{"formula": "MgNbVO6", "sg": "P4_2nm, #102", "xc": "r²SCAN", "remark": "has imaginary modes; without LO-TO splitting", "maximum zone-center phonon frequency (no LO-TO splitting) [cm⁻¹]": 857}
{"formula": "B2 IrAl", "sg": "Pm-3m", "xc": "r²SCAN", "bulk resistivity at room temperature [μΩ·cm]": 3.2}
{"formula": "Ba4YCuW2O12", "sg": "P4/mmm, #123", "case": "electrons", "xc": "HSE06 with spin–orbit coupling", "thermopower at 300 K for a doping level of 1e+18 cm⁻³ [μV K⁻¹]": -520, "thermopower at 300 K for a doping level of 1e+19 cm⁻³ [μV K⁻¹]": -321, "thermopower at 300 K for a doping level of 1e+20 cm⁻³ [μV K⁻¹]": -127, "thermopower at 300 K for a doping level of 1e+21 cm⁻³ [μV K⁻¹]": -16}
{"formula": "ordered Ba0.5Sr0.5CuSeF", "sg": "P4mm, #99", "xc": "r²SCAN", "1D u_rms(Ba) at 298 K [Å]": 0.095, "1D u_rms(Sr) at 298 K [Å]": 0.099, "1D u_rms(Cu) at 298 K [Å]": 0.176, "1D u_rms(Se) at 298 K [Å]": 0.112, "1D u_rms(F) at 298 K [Å]": 0.108}
{"formula": "BaP3", "sg": "C2/m, #12", "case": "temperature: 300 K", "xc": "r²SCAN", "lattice thermal conductivity along the a axis within a single 100 nm grain [W m⁻¹ K⁻¹]": 2.9, "b-axis κph within one 100 nm crystallite [W m⁻¹ K⁻¹]": 1.9, "κL ∥ c (within one 100 nm grain) [W m⁻¹ K⁻¹]": 1.5}
{"formula": "Cs2CaH4", "sg": "I4/mmm, #139", "case": "temperature: 300 K", "xc": "r²SCAN", "median speed of heat-carrying phonons along the lowest-κ direction [km/s]": 1.1, "median heat-carrier lifetime in the least thermally conductive direction [ps]": 40}
{"formula": "r-boron monosulfide", "sg": "R-3m, #166", "xc": "r2SCAN+rVV10", "gravimetric heat capacity (T = 300 K) [J g⁻¹ K⁻¹]": 0.741}
{"formula": "Cu2NiSiS4", "sg": "Fmm2, #42", "case": "temperature: 600 K", "xc": "r²SCAN", "lattice contribution to the thermal conductivity parallel to a [W m⁻¹ K⁻¹]": 3.5, "b-axis lattice thermal conductivity [W m⁻¹ K⁻¹]": 3.2, "κ_lat (c axis) [W m⁻¹ K⁻¹]": 3.2}